Computed values

HISS run on O vacancy near the SiO2/Si0.5Ge0.5(001) interface, Si0.5Ge0.5 coherently strained to Si, d = 0.1 Å from interface 2 into Si0.5Ge0.5, NN: 2 Si (remark: one site in one model; shallow levels aren't counted) finished: stable charge across the gap of Si0.5Ge0.5 = 0.00 e